According to GGA-PBEsol, GdYN2 in P-6m2 (remark: without LO-TO splitting) has a top optical phonon of 421 cm⁻¹.
According to GGA-PBEsol, InI3O9 in P63 (remark: without LO-TO splitting) has a top optical phonon of 811 cm⁻¹.